## SrW2O6 (strontium tungsten oxide) (#12)
phonons at Γ and the response to a field (r2SCAN) results
zero-frequency dielectric constant ε(0) given to AMSET: 13.1
effective energy of the polar optical phonons: 48 meV

## perovskite cadmium metastannate
phonons at Γ and the response to a field (r2SCAN) results
zero-frequency dielectric constant ε(0) given to AMSET: 25.4
effective energy of the polar optical phonons: 49 meV